Formula	Symmetry	System	Method	Remark	Result
cubic SrPtF6	No. 225	+3% biaxial strain in the (001) plane	hybrid DFT (HSE06)	doubtful	harmonic mean of the directional hole effective masses 7.039 m_0
InN	R3m	-	MVS	-	harmonic mean of the directional hole effective masses 0.117 m_0
monoclinic Ga2AlPSe3	No. 8	on the lattice of Ga2AlAsSe3	DFT (r2SCAN)	doubtful	harmonic mean of the directional hole effective masses 0.888 m_0
rhombohedral Cd4STe3	No. 160	-	DFT (PBEsol)	doubtful: the gap is so narrow that the bands may be inverted	harmonic mean of the directional hole effective masses 0.104 m_0
orthorhombic sulfur dioxide (SO2)	No. 41	at 3 GPa	r²SCAN+D3(BJ)	-	harmonic mean of the directional hole effective masses 1.517 m_0
Na2TeCl4Br2	I4/mmm	-	OFR2	-	harmonic mean of the directional hole effective masses 1.450 m_0
SrMnSO6	P312	-	DFT (r2SCAN)	-	harmonic mean of the directional hole effective masses 2.262 m_0; polycrystalline shear modulus in the Voigt-Reuss-Hill approximation 65.63 GPa; VRH-averaged elastic modulus E 168.9 GPa; C11 293.0 GPa; C12 117.4 GPa; C13 64.30 GPa
triclinic AuScBrI3	No. 1	-	r²SCAN+D3(BJ)	doubtful	harmonic mean of the directional hole effective masses 1.025 m_0
monoclinic SiGe5N8	No. 6	+3.6% shear strain between [001] and [010]	DFT (PBEsol)	doubtful: two programs disagree under PBEsol	harmonic mean of the directional hole effective masses 7.693 m_0
TiSiC2	R3m	R3m order with 38% unlike pairs	rSCAN	doubtful	harmonic mean of the directional hole effective masses 0.763 m_0
rhombohedral KInF3	No. 146	-	WC	-	harmonic mean of the directional hole effective masses 2.190 m_0
monoclinic AlBiO3	No. 12	+1% biaxial strain in the (001) plane	r²SCAN+D3(BJ)	doubtful	harmonic mean of the directional hole effective masses 2.986 m_0